Simulation summary

We ran ωB97X-D3(BJ) on an intermediate of the gas-phase ligand exchange Ni(Me-amd)2 + BH3 → NiH(Me-amd) + BH2N(C(CH3)(NCH3))(CH3) (singlet, with both the old and the new bonds; Me-amd: N,N'-dimethylacetamidinate) (remark: spin-contaminated) and found that its ΔS with respect to the free reactants at 298 K and 1 bar is -169.2 J/(mol K), its bond length d_Ni–B of the additional bond between the two reacting species is 2.17 Å, its Mayer bond order for the additional inter-reactant Ni-B bond is 0.32, its bond length d_Ni–H of the additional bond between the two reacting species is 2.07 Å, its Mayer bond order for the additional inter-reactant Ni-H bond is 0.12 and its net charge of the first reactant fragment from Hirshfeld population analysis is 0.22 e. We ran ωB97X-D3(BJ) on an intermediate of the gas-phase oxidative addition Rh(EtCp) + PH3 → RhH(EtCp)(PH2) (S = 1, with both the original and the newly formed bonds) and found that its ΔS with respect to the free reactants at 298 K and 1 bar is -149.5 J/(mol K), its net charge of the first reactant fragment from Hirshfeld population analysis is 0.05 e and its α minus β electron population on the first reactant's atoms is 1.67. When the reactant complex of the gas-phase abstraction Nb((CH3)3CN)(N(CH3)2)3 + CH3 → Nb((CH3)3CN)(CH3NCH2)(N(CH3)2)2 + CH4 (spin multiplicity 2) is calculated with ωB97X-D3(BJ), the ΔS with respect to the free reactants at 298 K and 1 bar is -100.1 J/(mol K), the net charge of the first reactant fragment from Hirshfeld population analysis is -0.01 e and the α minus β electron population on the first reactant's atoms is 0.04. We ran ωB97X-D3(BJ) on the product complex of the gas-phase abstraction NbF5 + GeH3 → NbF4 + GeH3F (doublet) and found that its ΔS with respect to the free reactants at 298 K and 1 bar is -128.2 J/(mol K), its net charge of the first reactant fragment from Hirshfeld population analysis is -0.35 e and its α minus β electron population on the first reactant's atoms is 0.99. We ran ωB97X-D3(BJ) on the product complex of the gas-phase abstraction Cu(acac)2 + NH2 → Cu(CH3C(O)CHC(CH2)O)(acac) + NH3 (triplet; acac: acetylacetonate) and found that its ΔS with respect to the free reactants at 298 K and 1 bar is -117.9 J/(mol K), its bond length d_Cu–N of the additional bond between the two reacting species is 2.33 Å, its Mayer bond order for the additional inter-reactant Cu-N bond is 0.17, its net charge of the first reactant fragment from Hirshfeld population analysis is 0.02 e and its α minus β electron population on the first reactant's atoms is 2.00. When the product complex of the gas-phase ligand exchange Cu(dmap)2 + SiH2I2 → Cu(dmap)I + SiH2IOCH(CH2N(CH3)2)(CH3) (doublet; dmap: 1-dimethylamino-2-propoxide) is calculated with ωB97X-D3(BJ), the ΔS with respect to the free reactants at 298 K and 1 bar is -194.5 J/(mol K), the net charge of the first reactant fragment from Hirshfeld population analysis is 0.28 e and the α minus β electron population on the first reactant's atoms is 0.92. When the reactant complex of the gas-phase abstraction Zr(N(CH3)2)4 + CH3 → Zr(CH3NCH2)(N(CH3)2)3 + CH4 (doublet) is calculated with ωB97X-D3(BJ), the ΔS with respect to the free reactants at 298 K and 1 bar is -107.0 J/(mol K), the net charge of the first reactant fragment from Hirshfeld population analysis is -0.02 e and the α minus β electron population on the first reactant's atoms is 0.05. We ran ωB97X-D3(BJ) on the precursor complex in the gas-phase ligand metathesis of SnCl₂ with Al(C₂H₅)₃ giving Sn(C₂H₅)Cl and Al(C₂H₅)₂Cl (spin-zero state) and found that its ΔS with respect to the free reactants at 298 K and 1 bar is -182.5 J/(mol K), its bond length d_Sn–C of the additional bond between the two reacting species is 3.10 Å, its Mayer bond order for the additional inter-reactant Sn-C bond is 0.13 and its net charge of the first reactant fragment from Hirshfeld population analysis is 0.17 e. When the reactant complex of the gas-phase ligand exchange B(CH3)3 + Si(CH3)3(N(CH3)2) → B(CH3)2(N(CH3)2) + Si(CH3)4 (spin-zero state) is calculated with ωB97X-D3(BJ), the ΔS with respect to the free reactants at 298 K and 1 bar is -233.4 J/(mol K) and the net charge of the first reactant fragment from Hirshfeld population analysis is -0.37 e. We ran ωB97X-D3(BJ) on the reactant complex of the gas-phase oxidative addition Ir(hfac)(CO)2 + N2H4 → Ir(hfac)(NH2)2(CO)2 (singlet; hfac: hexafluoroacetylacetonate) and found that its ΔS with respect to the free reactants at 298 K and 1 bar is -147.4 J/(mol K) and its net charge of the first reactant fragment from Hirshfeld population analysis is -0.25 e. We ran ωB97X-D3(BJ) on the reactant complex of the gas-phase oxidative addition Rh(EtCp) + HI → RhH(EtCp)I (total spin 1) and found that its ΔS with respect to the free reactants at 298 K and 1 bar is -129.4 J/(mol K), its net charge of the first reactant fragment from Hirshfeld population analysis is -0.14 e and its α minus β electron population on the first reactant's atoms is 1.92. When the precursor complex in the gas-phase ligand metathesis of SiH₃N(CH₃)₂ with SnCl₄ giving SiH₂ClN(CH₃)₂ and SnHCl₃ (spin-zero state) is calculated with ωB97X-D3(BJ), the ΔS with respect to the free reactants at 298 K and 1 bar is -182.9 J/(mol K), the bond length d_N–Sn of the additional bond between the two reacting species is 2.34 Å, the Mayer bond order for the additional inter-reactant N-Sn bond is 0.44 and the net charge of the first reactant fragment from Hirshfeld population analysis is 0.20 e. When the reactant complex of the gas-phase abstraction Rh(EtCp)(cod) + H → Rh(cyclo[CH2CH2CHCHCH2CHCHCH])(EtCp) + H2 (doublet; cod: 1,5-cyclooctadiene) is calculated with ωB97X-D3(BJ), the ΔS with respect to the free reactants at 298 K and 1 bar is -64.0 J/(mol K), the net charge of the first reactant fragment from Hirshfeld population analysis is -0.02 e and the α minus β electron population on the first reactant's atoms is 0.03.